Computed values

[r²SCAN+rVV10] Sc4InAl2N7 (Cm), neutral indium-on-scandium antisite (site 1 of 4), 42-atom cell, from the pure elements: formation enthalpy = 4.75 eV